Simulation summary

Ga3 In1 O6 (space group R-3), using the InAl3O6 cell parameters / DFT-r2SCAN / theoretical band gap: 3.65 eV [experiment: (In0.25Ga0.75)2O3 (alloy): band gap 4.55 eV (PLD film)]
Cl1 H2 Lu1 S2 (space group P2_1/m) / DD-RSH-CAM / theoretical band gap: 4.36 eV
Ge2 Ta1 (space group I4/mmm) / BEEF-vdW / theoretical band gap: 0.00 eV [experiment: Ge2 Ta1 (C40, P6222): band gap 0 eV (a metal, no gap)]
N2 Si1 Zn1 (space group R3m), under +6.75% shear between [1-100] and [0001] / DFT-HSE06 / theoretical band gap: 2.00 eV
Hg2 Si2 Sr1 (space group I4/mmm) / DFT-HSE06 / theoretical band gap: 0.00 eV
NbGe2 (space group I4/mmm) / HISS+SOC / theoretical band gap: 0.00 eV [experiment: NbGe2 (CrSi2 type, P6222): band gap 0 eV (metallic, no gap)]
Al2 Fe1 (space group Fddd) / PBEsol+DMFT / theoretical band gap: 0.00 eV
baddeleyite (ZrO2), -3.6% [010] uniaxial strain, lateral dimensions fixed / GW (G₀W₀@HSE06) / theoretical band gap: 6.07 eV [experiment: unstrained ZrO2 (monoclinic, P21/c): band gap 5.83 eV (direct)]